Computed values

Task: estimate the HISS result for Zr2Sn [P63/mmc].
Answer: theoretical band gap 0.00 eV